DFT results

Calculations on Ta4C2SbAs [#187] with r2SCAN yield a states at the Fermi level per eV per atom of its element (Ta 5d) of 0.67, a states at the Fermi level per eV per atom of its element (C 2p) of 0.079, a states at the Fermi level per eV per atom of its element (Sb 5s) of 0.021, a states at the Fermi level per eV per atom of its element (Sb 5p) of 0.27, a states at the Fermi level per eV per atom of its element (As 4s) of 0.013 and a states at the Fermi level per eV per atom of its element (As 4p) of 0.11.
With r2SCAN+U, we obtain for NaNiF3 [Cmcm] an elastic constant (C11) of 163 GPa, an elastic constant (C12) of 45.6 GPa, an elastic constant (C13) of 34.4 GPa, an elastic constant (C22) of 102 GPa, an elastic constant (C23) of 56.8 GPa and an elastic constant (C33) of 163 GPa.